{"formula": "orthorhombic Ni5Al3", "sg": "Cmmm, #65", "case": "V_Al, site of multiplicity 4 and symmetry m2m, with the a axis shorter than b", "xc": "r2SCAN + dilute-defect thermodynamics with r2SCAN vibrations", "remark": "this method missed its lab check on diffusion in compounds", "lg c_d at thermal equilibrium, 400 °C, stoichiometric material, c_d per lattice site": -14.6, "lg c_d at thermal equilibrium, 400 °C, +0.2 at.% Al off stoichiometry, c_d per lattice site": -15.3, "lg c_d at thermal equilibrium, 400 °C, +0.2 at.% Ni off stoichiometry, c_d per lattice site": -13.8}
{"formula": "SiO2/strained-Si0.75Ge0.25(001) (in-plane lattice constant of Si)", "case": "Si atom (bonded to 4 O at 1.60 to 1.63 Å; 3.1 Å from the defect's centre; 1.4 Å into the amorphous SiO2 from the interface) at interstitial H (charge -1; 3.3 Å into the amorphous SiO2 from the interface) in a stack", "xc": "r2SCAN ΔSCF on HSE06 geometries", "remark": "atoms' shifts narrowly missed their lab check; one small model of the interface; the alloy is an ordered stand-in; a bond of the stack has broken; the frozen core made Si's shifts 12% too large in test molecules; includes this model's interface dipole", "Si 2p core-level shift relative to the mean binding energy inside defect-free Si0.75Ge0.25 [eV]": 3.54}
{"formula": "surface reaction CH2NH2_ads → CH2_ads + NH2_ads at the Al/Sc-terminated (111) surface of Al3Sc", "xc": "r2SCAN+rVV10//rev-vdW-DF2", "remark": "not checked against measurements", "ΔE_rxn (species adsorbed separately) [eV]": -1.22}
{"formula": "amorphous Al2O3 between TiN(001) electrodes with 5.2 more O per nm²", "case": "added O atom (bonded to 1 Al at 1.87 Å and 2 Ti at 1.88 to 2.10 Å; 2.1 Å into the amorphous Al2O3 from the electrode's outer plane) at interstitial O (2.1 Å into the amorphous Al2O3 from the electrode's outer plane) in a stack", "xc": "r2SCAN ΔSCF", "remark": "atoms' shifts narrowly missed their lab check; one small model of the interface; the stack has a lower, rebuilt form; includes a wider rearrangement of the stack; atoms move off their sites; the shift's zero is unsure by a few tenths of an eV", "O 1s XPS peak shift toward higher binding energy relative to the mean line of defect-free a-Al2O3 at 3–5.5 Å from the metal [eV]": 0.08}
{"formula": "gaseous ScCl3(CO)⁻", "case": "doublet, anion of: carbonyltrichloroscandium", "xc": "ωB97X-D3(BJ)", "largest Cl–Sc–Cl bond angle [deg]": 118}
{"formula": "amorphous In-Ga-O with In:Ga = 1:2", "case": "Ga atom (bonded to 5 O; 3.58 Å from the defect) at interstitial H (charge +1; as a hydroxyl; nearest metals Ga at 2.4 Å, Ga at 2.5 Å, In at 2.6 Å, In at 2.9 Å and In at 3.1 Å)", "xc": "HSE06 on r2SCAN geometries", "remark": "such values missed their lab check; a learned potential made the glass", "⁷¹Ga quadrupole coupling C_Q (eQV_zz/h) [MHz]": 25.2}
{"formula": "amorphous Al2O3 network", "case": "reaction Al-O + CH3OH → Al-OCH3 + H-O of one molecule with one Al-O bond, one typical site with d(Al–O) = 1.91 Å, CN(attacked Al) = 5 O, CN(leaving O) = 4 Al, ∠Al–O–Al = 91°, 92° and 156° to this bond", "xc": "PBE0-D3(BJ) on r2SCAN+rVV10 geometries", "remark": "a learned potential made the glass; the attacked bond doesn't fully break", "calculated Γ-point band gap of the cell at the transition state [eV]": 6.16, "calculated zone-center band gap of the reacted supercell [eV]": 5.94}
{"formula": "low-density amorphous structure of InGaZnO4 at 4.75 grams per cubic centimetre", "case": "O atom (bonded to 2 Ga and 1 Zn; 3.13 Å from the defect) at an O vacancy (charge 0; the missing O was bonded to 2 In and 1 Ga; nearest metals Ga at 1.9 Å, In at 1.9 Å, In at 2.4 Å, Zn at 3.3 Å and Zn at 3.4 Å)", "xc": "r²SCAN", "remark": "not checked against measurements; a learned potential made the glass; the structure isn't a minimum in HSE06; with the core hole its sign may differ", "O 1s binding energy shift in the initial-state approximation, relative to the O mean in the pristine film [eV]": 0.17, "initial-state O 1s core-level binding energy shift relative to the same atom in the defect-free structure [eV]": -0.45}
{"formula": "clean molybdenum (110) surface", "case": "full inhibitor layer of p-toluidine (bound by toluidine → C7H8N* + ½ H2), 1.54 nm² periodic slab, molecular surface concentration 2.0 nm⁻²", "xc": "RPBE//r2SCAN+rVV10", "remark": "r2SCAN+rVV10 missed its lab check on layers' densities and losses", "mean reaction energy, ΔE_rxn, per molecule [eV]": -0.55, "energy change on re-adsorption of the most loosely bound inhibitor molecule [eV]": 0.28}
{"formula": "polar orthorhombic HfO2", "sg": "Pca21, #29", "case": "B_Hf, each chemical potential set to the energy per atom of the pure element", "xc": "HSE", "remark": "a hybrid suits this metal reservoir poorly; not checked against measurements", "formation energy (E_F = E_g/2) [eV]": 5.40, "preferred defect charge q with the electron chemical potential at mid-gap [e]": -1, "formation energy E_f of the defect with charge +3 for a Fermi level at the top of the valence band [eV]": 4.40, "formation energy E_f of the defect with charge +2 for a Fermi level at the top of the valence band [eV]": 5.11, "formation energy E_f of the defect with charge +1 for a Fermi level at the top of the valence band [eV]": 5.87, "formation energy E_f of the defect with charge -1 for a Fermi level at the top of the valence band [eV]": 8.44}
{"formula": "perovskite SrTiO3 with 3 Ba for Sr in 4 formula units", "case": "lowest arrangement found, (001) film at +3% biaxial strain, space group Pmm2", "xc": "DD-PBE0 on r2SCAN+rVV10 geometries", "remark": "not checked against measurements; for one orientation of the dopants", "calculated band gap [eV]": 4.00}
{"formula": "bare p(2x2) Si(100) slab with buckled Si–Si dimers", "case": "band of the symmetric C-H stretch of CH3 bonded to N (2 modes per cell) at the reacting site after the step SiMe3(NMe2) → SiMe3* + NMe2*, lateral cell size 1.2 nm²", "xc": "rev-vdW-DF2", "remark": "the product may have lower forms", "bond length averaged over the stretching bonds [Å]": 1.109}
{"formula": "gaseous NF3⁻", "case": "doublet, much stretched, anion of: nitrogen trifluoride", "xc": "ωB97X-D3(BJ)", "Hirshfeld charge on N [e]": -0.04, "minimum Hirshfeld atomic charge q(F) [e]": -0.70, "highest q_Hirshfeld among the F atoms [e]": -0.13, "Hirshfeld N_α − N_β for the N atom": 0.68, "minimum Hirshfeld atomic spin population ρ_s(F)": 0.07, "maximum Hirshfeld atomic spin population for F": 0.18}
{"formula": "wurtzite Al0.67Sc0.33N with O on 12.5% of the anion sites and compensating vacancies on 4.17% of the cation sites", "case": "stress-free, one quasi-random Al30Sc16N42O6 cell", "xc": "HSE06 on r2SCAN+rVV10 geometries", "remark": "this method missed its lab check", "calculated band gap (counting any defect levels) [eV]": 4.50}
{"formula": "all-amorphous HfO2-on-Al2O3 stack", "case": "O atom (bonded to 3 Hf at 2.04 to 2.21 Å; 5.0 Å from the defect's centre; 4.3 Å into the amorphous HfO2 from the interface) at an O vacancy (charge +1; spin moment 1 μB; 1.7 Å into the amorphous HfO2 from the interface) in a stack", "xc": "PBEsol ΔSCF on HSE06 geometries", "remark": "atoms' shifts narrowly missed their lab check; one small model of the interface; includes a wider rearrangement of the stack; the carrier is trapped on other atoms nearby", "O 1s ΔBE (initial-state part, ref. mean BE inside a-HfO2 without the defect) [eV]": 0.47, "ΔBE(O 1s), final-state component, w.r.t. avg. BE inside defect-free a-HfO2 [eV]": 0.02}
{"formula": "hydroxylated (010)-oriented β-Ga2O3 surface with 5.8 × 10¹⁴ terminal and 5.8 × 10¹⁴ bridging OH per cm²", "case": "band of the bend of OH bonded to two Ga (the highest in wavenumber of 6 such; 2 modes per cell), lateral cell size 1.4 nm²", "xc": "GGA-PBEsol", "remark": "not checked against measurements", "per-cell infrared absorption intensity for light polarized normal to the surface [km/mol]": 5.1}
{"formula": "gas-phase dissociative ionization e⁻ + Hf(MeCp)2Me → Hf(MeCp)2⁺ + CH3 + 2 e⁻", "xc": "PBE0-D3(BJ)//ωB97X-D3(BJ)", "remark": "not checked against measurements", "thermochemical onset at 0 K [eV]": 8.29}
{"formula": "SiH3OH on Si-terminated Mo5Si3(110)", "xc": "rev-vdW-DF2", "nearest-neighbour Si_ads–Mo_surf distance [Å]": 2.55, "nearest-neighbour H_ads–Mo_surf distance [Å]": 1.78, "O–H bond distance in the adsorbate [Å]": 0.97, "O–Si bond distance in the adsorbate [Å]": 1.66, "largest Si-H bond length inside the adsorbate [Å]": 1.73}
{"formula": "monoclinic (P21/c) ZrO2 with Ti on 6.25% of the cation sites", "case": "clamped to the polar phase's (111) plane at +3% biaxial strain, in its own lowest orientation, one quasi-random Zr30Ti2O64 cell", "xc": "r²SCAN", "remark": "not checked against measurements", "calculated band gap (counting any defect levels) [eV]": 3.53}
{"formula": "intermediate in the aqueous cleavage of the Si-H bond of Si(OSiH3)3-H (a cluster model of silicon's native oxide) by two HF", "case": "3 further explicit waters, etchant at 1 mol/L, its parts already together, associative path; at this point: adduct", "xc": "B3LYP-D4/C-PCM", "Si–H(leaving group) distance [Å]": 1.473, "new Si–F bond length [Å]": 1.757, "angle θ between the newly formed bond and the bond to the leaving group (LG) [deg]": 89}
{"formula": "rs-AlN with 18.8% Ge and 6.25% charge-compensating vacancies on the cation sites", "case": "fully relaxed, single Al36Ge9N48 SQS", "xc": "r²SCAN", "remark": "the same calculation in r2SCAN+rVV10 missed its lab check", "total energy difference with respect to the wurtzite phase [meV per formula unit]": 401.9}
{"formula": "aqueous-phase Si–Br hydrolysis of SiH3-Br by H2O", "case": "associative route in pure H₂O, 3 explicit waters in addition to the reactants", "xc": "DLPNO-CCSD(T)/CBS//B3LYP-D4 plus ωB97M-V/SMD solvation", "remark": "this method missed its lab check; no saddle was found, so a constrained structure stands in for it; in ωB97M-V/SMD it lies below a neighboring minimum, so is no barrier from that side", "ΔG_TS1 relative to the sum of the isolated reactants (Si–O bond making, T = 25 °C) [kJ mol⁻¹]": 21.0}
{"formula": "amorphous phase of In-Ga-Zn-O with 1:3:2 cation stoichiometry", "case": "O atom (bonded to 1 In, 2 Ga and 1 Zn; 2.52 Å from the defect) at an O vacancy holding one H (charge +1; as H on metal; the missing O was bonded to 1 In and 2 Ga; nearest metals Ga at 1.8 Å, In at 2.1 Å, Ga at 2.8 Å, Ga at 3.2 Å and Ga at 3.2 Å)", "xc": "HSE06 on r2SCAN geometries", "remark": "such values missed their lab check; a learned potential made the glass", "¹⁷O quadrupole coupling C_Q (eQV_zz/h) [MHz]": 3.74}
{"formula": "Si(001)-2x1:Cl", "case": "neutral Ga atom on Si's site, 2.36 nm² slab cell", "xc": "HSE06-D3(BJ)//r2SCAN+rVV10", "remark": "r2SCAN+rVV10 missed its lab check; its electronic state is in doubt", "segregation energy to the 6th atomic layer from the 9th (negative = energetically favored) [eV]": -0.02, "segregation energy from the ninth atomic layer to the top atomic layer, with that site's Cl gone to the gas as ½ Cl2 (negative if favourable) [eV]": 1.29}